WNi4 (space group I4/m), +2.4% uniaxial strain along [110], other dimensions held by PET-OMat-S (machine-learned potential) => energy relative to the unstrained cell 6.513 meV/atom, uniaxial stress, positive in tension 7.285 GPa
trigonal Ge4Si7C (space group P3m1, #156), ε_biax = -1.5% in the (0001) plane by PET-MAD-S 1.6 (machine-learned potential) => energy relative to the unstrained cell 5.468 meV/atom, mean in-plane stress, positive in tension -3.105 GPa
PdTe (space group Fm-3m), +0.5% biaxial strain in the (001) plane by PET-OMat-S (machine-learned potential) => energy relative to the unstrained cell 0.765 meV/atom, mean in-plane stress, positive in tension 1.069 GPa
trigonal Ga8P4As3Sb (space group P3m1, #156), +2% axial strain in the [11-20] direction by DFT (PBEsol) => energy relative to the unstrained cell 2.983 meV/atom, uniaxial stress, positive in tension 2.249 GPa
KPdF6 (space group R-3m), -3.6% uniaxial strain along [1-100] by MACE-MPA-0 (machine-learned potential) => energy relative to the unstrained cell 0.535 meV/atom, uniaxial stress, positive in tension -0.356 GPa
hexagonal Fe2Ni7 (space group P-62m, #189), ε_biax = -2.4% in the (10-10) plane by EAM (force field) => energy relative to the unstrained cell 15.62 meV/atom, mean in-plane stress, positive in tension -10.36 GPa
Ba5ZnCd5 (space group Amm2), +2% biaxial strain in the (001) plane, other dimensions held by SevenNet-0 (machine-learned potential) => energy relative to the unstrained cell 3.889 meV/atom, mean in-plane stress, positive in tension 0.777 GPa
rhombohedral PdPbI6 (space group R-3m, #166), ε_biax = +0.75% in the (0001) plane by r²SCAN-L => energy relative to the unstrained cell 0.143 meV/atom, mean in-plane stress, positive in tension 0.110 GPa